DFT-LDA predicts that the Br_Ge defect (site 1 of 2) in germanium-III (1/48 substitution) (remark: doubtful: it includes the strain energy of another functional's geometry) has a substitution energy of 0.76 eV.

HSE06 hybrid DFT gives the Cl_C defect in CGaTa2 MAX phase (1/8 substitution) a substitution energy of 5.46 eV.

MACE-MPA-0 (machine-learned potential) gives the Lu_V defect (site 3 of 3) in monoclinic pentavanadium octasulfide (C2/m) (1/10 substitution) a substitution energy of -1.60 eV.

r2SCAN meta-GGA predicts that Ta substituting for Zr (next to 4 Al, 4 Pd and 4 Zr) in Zr3Pd2Al (P4/mmm) (1 in 12) has a substitution energy of 0.83 eV.

r2SCAN meta-GGA predicts that the Zn_Cu defect (11-fold site) in triclinic BaCu8P4 (P-1) (1/16 substitution) has a substitution energy of 0.10 eV.

GGA-PBEsol predicts that the Ti_V defect (site 1 of 2) in tetragonal MoSi2V5 (P-4m2) (1/20 substitution) has a substitution energy of 0.26 eV.

PET-OMat-S (machine-learned potential) predicts that Bi substituting for Co in B2 TiCo (Pm-3m) (1 in 16) has a substitution energy of 2.35 eV.

GGA-PBEsol gives the Sc_Hf defect (15-fold site) in monoclinic AlHf5Sn2 (C2/c) (1/20 substitution) a substitution energy of -0.12 eV.